* O-vacancy–F complex near the SiO2/Si0.5Ge0.5(001) interface (Si0.5Ge0.5 strained to Si), depth in Si0.5Ge0.5 = 0.3 Å, relative to interface 1: TASK (remark: one site in one model; a metastable level in HSE06; the same calculation in HSE06 missed its lab check) ε(+1/0) − E_VBM, Si0.5Ge0.5 0.22 eV, ε(0/-1) − E_VBM, Si0.5Ge0.5 0.06 eV